Simulation summary

Crystal	Space group	Method	Result
Sr₂Al₂O₅	Ima2, #46	r2SCAN+rVV10	D_calc 4.63 g/cm^3; signed distance to the hull of all other phases (positive above) 32 meV per atom; cohesive energy per atom 6.12 eV per atom
La₆Ir₃Ag	P2₁/m, #11	r2SCAN	D_calc 8.31 g/cm^3; signed distance to the hull of all other phases (positive above) 8 meV per atom; cohesive energy per atom 5.44 eV per atom; N(EF) 0.65 per eV per atom